- TiWRh₂ [#123], (001) biaxial strain, ε_∥ = +1.6%, ε_⊥ = 0: DFT-PBE calculated bandgap 0.00 eV
- MgCd₄O₅ [#186]: SevenNet-l3i5 (machine-learned potential) lowest optical-branch frequency at the BZ center (negative for an imaginary mode) 20.21 cm-1